Calculated properties

Crystal, Space group, Method, Theoretical band gap [eV]
MgMn4Sn, "F-43m, #216", hybrid DFT (HSE06), 0.00